Calculated properties

DFT-PBEsol run on ordered Hf1.5Zr0.5Rh [P4/mmm] finished: average volume per atom = 18.4 Å³/atom
DFT-PBEsol run on LiNiAl2 [Fm-3m], on the lattice of LiPtAl2 finished: N(E) within ~0.2 eV of E_F = 0.270 states/eV per atom, avg. Fermi velocity v_F = 8.974 10⁵ m/s, highest spin magnetic moment among all atomic sites = 0.000 μ_B, Drude ħω_p (rms average over x, y and z) = 6.580 eV, product of resistivity and electron mean free path, averaged over directions = 10.57 10⁻¹⁶ Ω m²